Simulation summary

Within SevenNet-l3i5 (machine-learned potential), Ba3CdF8 (space group #6) is found to have a formation energy from the elements of -3.45 eV/atom.

ordered Zr0.5Ti0.5O2 (space group #51) (-1.5% biaxial strain in the (001) plane) was studied in PBEsol, where its lattice constant a equals 3.835 Å, its cell length b equals 3.821 Å, its unit-cell edge length c equals 10.36 Å, its density equals 4.444 g cm⁻³, its average nearest-neighbour interatomic distance equals 1.979 Å and its minimum first-shell distance around Zr equals 2.006 Å. Experiment gives unstrained Zr0.5Ti0.5O2 (orthorhombic, Pbcn) a density of 5.06 g/cm³.